First-principles data

dicobalt hexacarbonyl tert-butylacetylene adsorbed on α-cristobalite SiO2(101) with 4.9 F per nm², coverage 0.61 × 10¹⁴ cm⁻², molecular state / r2SCAN+rVV10 / shortest nonbonded H···F distance between adsorbate H and surface F: 2.42 Å / largest Co-C bond length change, adsorbed minus free molecule: 0.012 Å